Simulation summary

When the neutral oxygen vacancy (site 3 of 4) in LiFeSiO₄ [Pc, #7] (28-atom cell) is calculated with DFT-HSE06, the calculated HOMO-LUMO gap is 1.891 eV, the net spin magnetisation per cell is 18 μB and the max. atomic spin moment m_s is 4.003 μB.

We ran SCAN+rVV10 on cadmium on the tantalum site in TaTe₄ [C2/c, #15] (1 in 6) and found that its calculated HOMO-LUMO gap is 0.000 eV.

When indium on the vanadium site in CaV₂O₅ [Pmmn, #59] (1 in 8) is calculated with DFT-HSE06 (remark: not the ground state), the calculated HOMO-LUMO gap is 1.860 eV, the net spin magnetisation per cell is 6 μB and the max. atomic spin moment m_s is 0.788 μB.

When chromium on the palladium site in pyrite-type PdN₂ [Pa3̄, #205] (1 in 16) is calculated with MS-B86bl (remark: doubtful: the moment doesn't fit the electron count, so bands are partly filled on this k-mesh), the calculated HOMO-LUMO gap is 0.000 eV.

We ran DFT-r2SCAN on platinum on the tin site in L12 Pd₃Sn [Pm3̄m, #221] (1 in 8) and found that its calculated HOMO-LUMO gap is 0.000 eV.

We ran DFT-r2SCAN on germanium on the indium site in tetragonal AgInSe₂ (1 in 8) and found that its calculated HOMO-LUMO gap is 0.000 eV.

We ran GW (G₀W₀@r2SCAN) on the neutral boron vacancy (site 1 of 3) in Al₂B₅N₇ [Cm, #8] (42-atom cell) and found that its calculated HOMO-LUMO gap is 1.423 eV.

When V substituting for Ga in InGaS3 [P61] (1 in 6) is calculated with DFT-PBEsol, the calculated HOMO-LUMO gap is 0.493 eV.

We ran DFT-r2SCAN on neutral antisite carbon on the sulfur sublattice (next to 3 Sc and 3 Y) in YSc₃C₂S₂ [P3m1, #156] (32-atom cell) and found that its calculated HOMO-LUMO gap is 0.000 eV.

We ran DFT-HSE06 on antimony on the germanium site (site 8 of 11) in Sn₃Ge₁₁Si₂ [P3m1, #156] (1 in 33) and found that its calculated HOMO-LUMO gap is 0.000 eV.

When In₂AlPSb₂ [Cm, #8] is calculated with DFT-PBEsol, the calculated HOMO-LUMO gap is 0.155 eV.

We ran DFT-r2SCAN on arsenic on the nitrogen site (site 4 of 8) in Y₃Sc₅N₈ [Cm, #8] (1 in 16) and found that its calculated HOMO-LUMO gap is 0.164 eV.

We ran DSH on a neutral As-on-Ga antisite (site 1 of 5) in InGa7P2As6 [Cmm2] (32-atom cell) and found that its calculated HOMO-LUMO gap is 0.182 eV.

We ran optB88-vdW on Ge substituting for Se in trigonal Se [P3121] (11.1% Ge) and found that its calculated HOMO-LUMO gap is 0.000 eV.

When ruthenium on the lead site in α-PbO (1 in 16) is calculated with HISS, the calculated HOMO-LUMO gap is 1.488 eV and the net spin magnetisation per cell is 2 μB.

When the neutral strontium vacancy (5-fold site) in Sr₅Sn₃ [Fmmm, #69] (32-atom cell) is calculated with DFT (LDA) (remark: doubtful: the moment doesn't fit the electron count, so bands are partly filled on this k-mesh), the calculated HOMO-LUMO gap is 0.000 eV.